First-principles data

When Rb3BiNp2O9 (P-3m1, no. 164) is calculated with r²SCAN shifted to the HSE06 gap, the real part of the refractive index at 589 nm with the electric field perpendicular to c is 2.51 and the refractive index for 589 nm light polarised parallel to the c-axis is 2.53.
When Cu2ZrTeSeS (C2/m, no. 12) is calculated with r²SCAN shifted to the HSE06 gap, the refractive index n at 25° from [100] (λ = 589 nm) is 3.69, the refractive index at 589 nm for light polarized along b is 3.90 and the index of refraction at 589 nm for light polarized 19° from the c-axis is 4.60.
When TlWBr3Cl3 (Cm, no. 8) is calculated with r²SCAN+U+rVV10 shifted to the HSE06 gap, the index of refraction at 589 nm for light polarized 37° from the c-axis is 2.16, the refractive index at 589 nm in a direction 26° from the b axis is 2.55 and the refractive index n at 15° from [100] (λ = 589 nm) is 3.08.
We ran r²SCAN shifted to the HSE06 gap on CaCuGe2O6 (C2/c, no. 15) and found that its index of refraction at 589 nm for light polarized 24° from the c-axis is 1.80, its refractive index at 589 nm for light polarized along b is 1.80 and its refractive index n at 41° from [100] (λ = 589 nm) is 1.86.
When Cd2Sn2As3P (C2) is calculated with r²SCAN+rVV10 shifted to the HSE06 gap, the index of refraction at 589 nm for light polarized 12° from the c-axis is 4.28, the refractive index at 589 nm for light polarized along b is 4.29 and the refractive index n at 15° from [100] (λ = 589 nm) is 4.41.
We ran r²SCAN shifted to the HSE06 gap on Ag2HfF7 (C2/c, no. 15) and found that its refractive index n at 5° from [100] (λ = 589 nm) is 0.92, its index of refraction at 589 nm almost perpendicular to the ab-plane is 1.70 and its refractive index at 589 nm for light polarized along b is 1.76.
We ran r²SCAN shifted to the HSE06 gap on Pr3GeO5(PO4) (P21/c, no. 14) and found that its RI at 589 nm (almost normal to the bc plane) is 1.85, its refractive index at 589 nm for light polarized along b is 1.87 and its index of refraction at 589 nm for light polarized 7° from the c-axis is 1.87.
We ran r²SCAN+rVV10 shifted to the HSE06 gap on C9H15N3O6S (P-1) and found that its refractive index at 589 nm in a direction 51° from the b axis is 1.59, its refractive index at 589 nm in a direction 41° from the b axis is 1.91 and its index of refraction at 589 nm for light polarized 37° from the c-axis is 1.97.
We ran r²SCAN shifted to the HSE06 gap on Zn2(BO3)Cl (R-3c, no. 167) and found that its real part of the refractive index at 589 nm with the electric field perpendicular to c is 1.57 and its refractive index for 589 nm light polarised parallel to the c-axis is 1.62.
When Na4P2Se6 (C2/m, no. 12) is calculated with r²SCAN+rVV10 shifted to the HSE06 gap, the refractive index at 589 nm normal to the ab plane is 2.19, the refractive index along the a axis at 589 nm is 2.37 and the refractive index at 589 nm for light polarized along b is 2.45.
When Sr2(SeO4)F2 (C2/c, no. 15) is calculated with r²SCAN shifted to the HSE06 gap, the refractive index for 589 nm light polarised parallel to the c-axis is 1.65, the refractive index at 589 nm for light polarized along b is 1.66 and the refractive index along a* (λ = 589 nm) is 1.68.
We ran r²SCAN shifted to the HSE06 gap on Rb3Na2NpO6 (C2/m, no. 12) and found that its refractive index at 589 nm for light polarized along b is 1.88, its refractive index n at 6° from [100] (λ = 589 nm) is 1.88 and its index of refraction at 589 nm almost perpendicular to the ab-plane is 1.90.